{"compound": "Nb2S2SeTe", "space_group": "P3m1", "system": "P3m1 order with 31% unlike pairs", "method": "optB86b-vdW", "remark": "doubtful: it includes the strain energy of another functional's geometry", "relative energy vs. the P3m1 ordering with 23% heteroatomic pairs [meV atom⁻¹]": -13.99}